Simulation summary

Compound & System & Method & Remark & Result \\
\hline
gaseous BH3(CO) & name: carbonyltrihydridoboron & binary-encounter-Bethe (BEB) theory on Hartree-Fock orbitals with an ωB97M-V threshold & this method missed its lab check & peak electron-impact TICS 5.61 Å² \\
gaseous Co(CO)(NO)(thf) & name: carbonyl(nitrosyl)(tetrahydrofuran)cobalt & binary-encounter-Bethe (BEB) theory on Hartree-Fock orbitals with an ωB97M-V threshold & not checked against measurements; its ionization threshold is unsure; Hartree-Fock's electronic state differs from DFT's, so it's rougher; spin-contaminated & peak electron-impact TICS 18.8 Å²; incident electron energy at maximum ionization cross section 93 eV \\
gaseous Mo(CO)5 & name: pentacarbonylmolybdenum & binary-encounter-Bethe (BEB) theory on G0W0 levels//ωB97X-D3(BJ) & not checked against measurements & peak electron-impact TICS 21.1 Å²; incident electron energy at maximum ionization cross section 86 eV \\
gaseous Ga(O)H & name: hydridooxogallium & binary-encounter-Bethe (BEB) theory on G0W0 levels//ωB97X-D3(BJ) & this method missed its lab check & peak electron-impact TICS 5.56 Å² \\
gaseous c-C4F8O & name: octafluorotetrahydrofuran & binary-encounter-Bethe (BEB) theory on G0W0 levels//ωB97X-D3(BJ) & this method missed its lab check & peak electron-impact TICS 15.8 Å² \\
gaseous InCl2(NH3) & name: amminedichloroindium & binary-encounter-Bethe (BEB) theory on Hartree-Fock orbitals with an ωB97M-V threshold & this method missed its lab check & peak electron-impact TICS 13.3 Å² \\
gaseous Zr(NH2)3(NMe2) & name: triamido(dimethylamido)zirconium & binary-encounter-Bethe (BEB) theory on G0W0 levels//ωB97X-D3(BJ) & not checked against measurements & peak electron-impact TICS 23.1 Å²; incident electron energy at maximum ionization cross section 73 eV \\
gaseous SiF2(NEt2) & name: (diethylamido)difluorosilicon & binary-encounter-Bethe (BEB) theory on G0W0 levels//ωB97X-D3(BJ) & this method missed its lab check & peak electron-impact TICS 18.4 Å² \\
gaseous SiI4 & name: silicon tetraiodide & binary-encounter-Bethe (BEB) theory on G0W0 levels//ωB97X-D3(BJ) & this method missed its lab check & peak electron-impact TICS 25.2 Å² \\
gaseous MgCl(SH) & name: chloro(sulfanyl)magnesium & binary-encounter-Bethe (BEB) theory on Hartree-Fock orbitals with an ωB97M-V threshold & this method missed its lab check & peak electron-impact TICS 9.94 Å² \\
gaseous InMe2(nPr) & name: dimethyl(propyl)indium & binary-encounter-Bethe (BEB) theory on G0W0 levels//ωB97X-D3(BJ) & this method missed its lab check & peak electron-impact TICS 20.6 Å² \\
gaseous BeBr & name: beryllium monobromide & binary-encounter-Bethe (BEB) theory on Hartree-Fock orbitals with an ωB97M-V threshold & this method missed its lab check & peak electron-impact TICS 6.32 Å² \\
gaseous ZnCpCl & name: chloro(cyclopentadienyl)zinc & binary-encounter-Bethe (BEB) theory on Hartree-Fock orbitals with an ωB97M-V threshold & this method missed its lab check & peak electron-impact TICS 15.8 Å² \\
gaseous RuCpH(CO)2 & name: dicarbonyl(cyclopentadienyl)hydridoruthenium & binary-encounter-Bethe (BEB) theory on G0W0 levels//ωB97X-D3(BJ) & not checked against measurements & peak electron-impact TICS 24.0 Å²; incident electron energy at maximum ionization cross section 78 eV \\
gaseous Si(vinyl) & name: vinylsilicon & binary-encounter-Bethe (BEB) theory on Hartree-Fock orbitals with an ωB97M-V threshold & this method missed its lab check & peak electron-impact TICS 8.99 Å² \\
gaseous B(vinyl)Cl2 & name: dichloro(vinyl)borane & binary-encounter-Bethe (BEB) theory on G0W0 levels//ωB97X-D3(BJ) & this method missed its lab check & peak electron-impact TICS 13.5 Å² \\